Computed values

CaAuMgSi2 (calcium gold magnesium silicide) in I-4m2 by LDA (remark: without LO-TO splitting) → highest optical phonon frequency at Γ 477 cm-1